Within revPBE, the (11-20) surface plane of nickeline (nickel arsenide) (P6_3/mmc) (7.3 Å thick layer) (remark: doubtful: it includes the strain energy of another functional's geometry) is found to have a surface energy of 0.75 J m-2.
The (11-20) surface plane of YbTlSSe (R3m) (6.3 Å thick layer) was studied in PBE, where its surface energy equals 0.39 J m-2.
Within r²SCAN, the (100) surface plane of ordered Sn0.5Si0.5O2 (C2) (5.0 Å thick layer) (remark: doubtful: it includes the strain energy of another functional's geometry) is found to have a surface energy of 1.43 J m-2.
Within PET-OMat-S (machine-learned potential), the (11-20) surface plane of LiNbO3-type magnesium metasilicate (7.3 Å thick layer) is found to have a surface energy of 0.87 J m-2.
Within SevenNet-0 (machine-learned potential), the (110) surface plane of double perovskite Ba2ZnMoO6 (11.6 Å thick layer) is found to have a surface energy of 0.66 J m-2.
The (001) surface of FeB-type TiSi (Pnma) (9.9 Å film) was studied in SevenNet-l3i5 (machine-learned potential), where its surface energy equals 2.36 J m-2.
The (0001) surface plane of sodium molybdenum selenide (NaMo3Se3) (P6_3/m) (4.5 Å thick layer) was studied in MACE-MPA-0+D3(BJ) (machine-learned potential), where its surface energy equals 1.13 J m-2.
The (100) surface of tetragonal LaOCl (P4/nmm) (10.3 Å film) was studied in PBE, where its surface energy equals 0.63 J m-2.
Within r2SCAN+rVV10, the (100) surface plane of Mg-Pb compound MgPb (Pmma) (16.0 Å thick layer) (remark: doubtful: it includes the strain energy of another functional's geometry) is found to have a surface energy of 0.48 J m-2.
The (110) surface plane of ordered Ta0.5Nb0.5C (P4/mmm) (6.7 Å thick layer) was studied in PBEsol, where its surface energy equals 1.76 J m-2.
The (110) surface of CrTaO4 (I41md) (9.3 Å film) was studied in PBE (remark: doubtful: it includes the strain energy of another functional's geometry), where its surface energy equals 1.14 J m-2.
The (110) surface plane of scandium cobalt telluride (ScCoTe) (F-43m) (4.2 Å thick layer) was studied in PBEsol, where its surface energy equals 1.34 J m-2.